TlLu7Ge4O20 in Pc, (11-1) surface | r2SCAN | γ_surf: 1.1 J m-2
Ca2TiO4 in Pbam, #55, (111) surface | r2SCAN | γ_surf: 0.9 J m-2